Simulation summary

Calculations on a (0001)-oriented Ba₃IrC₃N₃ surface [P6₃/m, no. 176] (film thickness 5.7 Å) with r2SCAN+SOC yield a surface formation energy of 0.6 J/m². Calculations on carbon at the nitrogen position in GaAlNP [P-4m2, no. 115] (1/8 substitution) with LDA yield an electronic DOS in a window of about ±0.4 eV centered on the Fermi energy of 0.183 states/eV per atom. Calculations on the lanthanum cerium indium germanide LaCeInGe₂ [Cmmm, no. 65] with MACE-MPA-0 (machine-learned potential) yield a transverse wave speed c_T in a polycrystalline solid of 2.107 km/s and a Debye temperature Θ_D from the average sound velocity of 237.3 K. With HISS, we obtain for a neutral O vacancy (site 3 of 3) in Sr2ZrTaO6 [P-1] (30-atom cell) an electronic DOS in a window of about ±0.4 eV centered on the Fermi energy of 0.205 states/eV per atom.